Simulation summary

* Al2LuYO6 [P-3m1], +1.6% biaxial strain in the (10-10) plane, other dimensions held: AM05 computed smallest direct gap 3.629 eV
* ordered Ga0.5Al0.5As0.5Sb0.5 [P3m1]: PBE computed smallest direct gap 0.157 eV
* Ga3AsP2O12 [C2]: HSE06@PBE computed smallest direct gap 5.920 eV
* Ga2InSc3N6 [C2], on the lattice of Sc3InAl2N6: HSE06 computed smallest direct gap 2.925 eV